{"compound": "La3AgSiS7", "space_group": "#173", "method": "r2SCAN+rVV10", "crystal density [g/cm³]": 4.72, "formation energy with respect to competing phases [meV atom⁻¹]": -34, "E_coh [eV per atom]": 5.40}
{"compound": "Ca6MoO8", "space_group": "#225", "method": "DFT (r2SCAN)", "crystal density [g/cm³]": 3.64, "formation energy with respect to competing phases [meV atom⁻¹]": 34, "E_coh [eV per atom]": 5.72}
{"compound": "ZrRu4Ga3", "space_group": "#166", "method": "DFT (r2SCAN)", "crystal density [g/cm³]": 10.14, "formation energy with respect to competing phases [meV atom⁻¹]": 10, "E_coh [eV per atom]": 5.41, "density of states at the Fermi level [per eV per atom]": 0.70}
{"compound": "Ag2MnGeTe4", "space_group": "#121", "method": "DFT (r2SCAN)", "crystal density [g/cm³]": 5.65, "formation energy with respect to competing phases [meV atom⁻¹]": 13, "E_coh [eV per atom]": 2.95}
{"compound": "Sc10Tl3Sb3", "space_group": "#189", "method": "r2SCAN+rVV10", "crystal density [g/cm³]": 6.41, "formation energy with respect to competing phases [meV atom⁻¹]": -15, "E_coh [eV per atom]": 4.31, "density of states at the Fermi level [per eV per atom]": 0.46}
{"compound": "K3AgSn3Se8", "space_group": "#125", "measured": "density 4.592 g/cm³ (tetragonal, single crystal, calculated from X-ray cell)", "method": "r2SCAN+rVV10", "crystal density [g/cm³]": 4.60, "formation energy with respect to competing phases [meV atom⁻¹]": 1, "E_coh [eV per atom]": 3.32}
{"compound": "Zn", "space_group": "Fm-3m", "measured": "Zn (P63/mmc): cohesive energy 31.2 kcal/mol, or 1.35 eV per atom (298 K); Zn (distorted hcp, P63/mmc): density 7.14 g/cm³ (298 K)", "method": "r2SCAN+rVV10", "crystal density [g/cm³]": 7.71, "E_coh [eV per atom]": 1.65, "density of states at the Fermi level [per eV per atom]": 0.287}
{"compound": "Au4Al", "space_group": "#198", "measured": "Au4Al (cubic, P4132): density 16.2 g/cm³", "method": "DFT (r2SCAN)", "crystal density [g/cm³]": 15.93, "formation energy with respect to competing phases [meV atom⁻¹]": -12, "E_coh [eV per atom]": 3.67, "density of states at the Fermi level [per eV per atom]": 0.28}
{"compound": "K2SnTe3", "space_group": "#2", "method": "r2SCAN+rVV10", "crystal density [g/cm³]": 4.26, "formation energy with respect to competing phases [meV atom⁻¹]": 39, "E_coh [eV per atom]": 2.94}
{"compound": "Ba16PO15", "space_group": "#229", "method": "r2SCAN0", "crystal density [g/cm³]": 5.85, "formation energy with respect to competing phases [meV atom⁻¹]": 90}
{"compound": "Rb2CO3", "space_group": "P21/c", "measured": "density 3.545 g/cm³", "method": "DFT (r2SCAN)", "crystal density [g/cm³]": 3.56, "formation energy with respect to competing phases [meV atom⁻¹]": -289, "E_coh [eV per atom]": 4.82}
{"compound": "Ca2PrPd3", "space_group": "Cmmm", "method": "r2SCAN+rVV10", "crystal density [g/cm³]": 6.78, "formation energy with respect to competing phases [meV atom⁻¹]": 11, "density of states at the Fermi level [per eV per atom]": 0.40}